First-principles data

[r²SCAN+D3(BJ)] Hg8S6TeSe (space group No. 6) (remark: doubtful: it includes the strain energy of another functional's geometry): alloy formation enthalpy from the Pmn21 parent compounds Hg4S3Se and Hg4S3Te = 1.576 meV per atom